Calculated properties

Task: estimate the CHGNet 0.3.0 (machine-learned potential) result for MnTiLa$_{2}$O$_{6}$ (No. 123) (remark: without LO-TO splitting).
Answer: maximum zone-center phonon frequency (no LO-TO splitting) 700 cm^-1

Task: estimate the PBE0 result for Ga$_{5}$As$_{4}$Sb (No. 160) (uniaxial [0001] strain of +2.4%).
Answer: computed band gap 0.9 eV

Q: What does SevenNet-l3i5 (machine-learned potential) give for TiSi$_{3}$O$_{8}$ (No. 156) (ε$_{biax}$ = +4.5% in the (10-10) plane)?
A: The strain energy per atom is 42.58 meV per atom and the mean in-plane normal stress in the tension-positive convention is 8.009 GPa.

Task: estimate the PET-MAD-S 1.6 (machine-learned potential) result for SnPb$_{2}$S$_{2}$Se (No. 44) (remark: without LO-TO splitting).
Answer: maximum zone-center phonon frequency (no LO-TO splitting) 201 cm^-1

Task: estimate the TPSS result for Pd$_{4}$SiGe$_{3}$ (No. 6).
Answer: density of states N(E) averaged over approximately E$_{F}$ ± 0.2 eV 0.254 states/eV per atom

Q: What does MACE-MPA-0 (machine-learned potential) give for Nb$_{2}$TaK$_{3}$O$_{9}$ (No. 65) (ε$_{biax}$ = -0.8% in the (001) plane)?
A: The strain energy per atom is 2.137 meV per atom and the mean in-plane normal stress in the tension-positive convention is -3.291 GPa.

Q: What does AM05 give for Ge$_{3}$Si$_{2}$C (No. 156) (ε$_{biax}$ = -1.5% in the (0001) plane)?
A: The volume is 18 Å3/atom.

Q: What does PBEsol give for Ag$_{3}$NaI$_{4}$ (No. 215)?
A: The bulk modulus B is 26 GPa.

Q: What does MACE-MPA-0 (machine-learned potential) give for PbInSr (No. 62) (remark: without LO-TO splitting)?
A: The maximum zone-center phonon frequency (no LO-TO splitting) is 99 cm^-1.

Q: What does GFN1-xTB (tight binding) give for Mo$_{4}$SSe$_{7}$ (No. 156) (ε$_{biax}$ = +1% in the (0001) plane)?
A: The average electron effective mass is 0.77 mₑ.

Q: What does RPBE give for Co4HfNbSi4 (Cmmm)?
A: The computed band gap is 0.0 eV.

Q: What does LDA give for AlCoMnNb (No. 216) (ε$_{biax}$ = -1% in the (001) plane) (remark: without LO-TO splitting)?
A: The maximum zone-center phonon frequency (no LO-TO splitting) is 355 cm^-1.

Task: estimate the PBE result for In$_{2}$TeS (No. 123) (remark: doubtful).
Answer: unit-cell parameter c 7.855 angstrom

In experiments on SiC (3C, F-43m), the smallest direct gap is 6.0 eV (298 K).
Task: estimate the HSE06 result for 24R-carborundum.
Answer: computed lowest direct band-gap energy E$_{dir}$ 3.858 eV

Task: estimate the PBE result for SnTiPbBaO$_{6}$ (No. 39).
Answer: ΔH$_{f}$ -2.2 eV/atom

Q: What does EAM (force field) give for TiMg (Pm-3m)?
A: The volume is 20 Å3/atom.